First-principles data

An O atom (bonded to 1 Ga and 3 Zn; 2.84 Å from the defect) at an O vacancy (charge 0; the missing O was bonded to 2 Ga and 1 Zn; nearest metals Zn at 1.5 Å, Ga at 1.6 Å, Ga at 2.3 Å, Ga at 2.5 Å and Ga at 3.4 Å) in a-InGaZnO (In:Ga:Zn = 2:1:1) was studied in HSE06 on r²SCAN geometries (remark: such values missed their lab check; a learned potential made the glass), where its quadrupole coupling C_Q of ¹⁷O equals -2.92 MHz.